Computed values

Task: estimate the DFT-PBEsol result for InNiO3 in Pnma, orthorhombic (remark: doubtful).
Answer: lowest optical phonon at the zone centre (negative if imaginary) 70.60 cm⁻¹

Q: What does DFT-r2SCAN give for Ag2ZnIn in I4/mmm?
A: The density of states within about 0.2 eV of the Fermi level is 0.268 states/eV per atom and the mean Fermi velocity is 11.60 10⁵ m/s.

Task: estimate the SevenNet-l3i5 (machine-learned potential) result for RuFe2Al3 in P4/mmm.
Answer: shear modulus (Hill average) 92.67 GPa, Young's modulus (Hill average) 238.4 GPa, elastic constant C11 273.8 GPa, elastic constant C12 134.4 GPa, elastic constant C13 134.9 GPa and elastic constant C33 321.4 GPa

Task: estimate the r2SCAN+D3(BJ) result for the (0 0 1) face of Mo3Zn2N in P4132, cubic (5.0 Å slab).
Answer: work function 4.11 eV

Q: What does DFT (LDA) give for the neutral V_O defect in spinel manganese dioxide (24-site supercell, μ_O at the O-rich limit) (remark: not the ground state; doubtful: it includes the strain energy of another functional's geometry)?
A: The defect formation energy is 3.95 eV.

Q: What does GAM give for the Te_Ga defect in zinc blende gallium arsenide (sublattice concentration 1/27) (remark: doubtful)?
A: The substitution energy is 2.67 eV.

Q: What does PET-MAD-S 1.6 (machine-learned potential) give for Ag2Al in Cm, monoclinic?
A: The volume is 16.6 Å³/atom.

Task: estimate the DFT-PBEsol result for La2Pt3HfGe4 in P-4m2, tetragonal.
Answer: bulk modulus 130 GPa

Q: What does DFT-r2SCAN give for the Pt_Co defect (site 1 of 2) in orthorhombic dicobalt silicide (sublattice concentration 1/16)?
A: The density of states within about 0.4 eV of the Fermi level is 0.594 states/eV per atom, the spin polarisation near the Fermi level is -32.83 %, the net spin moment of the cell is 11.78 μB and the largest spin moment on one atom is 1.182 μB.

Q: What does DFT-r2SCAN give for Ba3Ga2 in C2/c?
A: The lattice constant a is 9.012 Å, the lattice constant b is 9.179 Å, the lattice constant c is 9.420 Å, the density is 4.956 g/cm³, the mean distance to the nearest neighbour is 3.099 Å and the β of the conventional cell is 108.5 °.

Task: estimate the DFT-r2SCAN result for Cr12IrRh3 in Fm-3 (remark: doubtful: a missing or small moment may come from starting with too little spin, or none).
Answer: energy of formation 0.27 eV/atom

Q: What does SG4 give for the In_Au defect in Zr2AuAg in I4/mmm, tetragonal (sublattice concentration 1/8)?
A: The substitution energy is 0.32 eV.

Task: estimate the DFT-r2SCAN result for the (11-20) surface of Hf6SnC in R-3 (12.7 Å film).
Answer: surface energy 2.08 J/m2

Task: estimate the DFT-r2SCAN result for the neutral Al_Cu defect (next to 3 Al, 1 Co, 3 Cu and 4 Hf) in Hf2CoCu3Al2 in P3m1, trigonal (32-atom supercell, referenced to the pure elements).
Answer: defect formation energy -0.10 eV

Q: What does DFT-r2SCAN give for the (0 0 1) face of UPO4Cl in Cmcm, orthorhombic (7.0 Å slab)?
A: The surface energy is 0.45 J/m2.

Q: What does DFT-PBEsol give for Ga6AlAs5Sb2 in P1, triclinic?
A: The theoretical gap between filled and empty levels is 0.000 eV.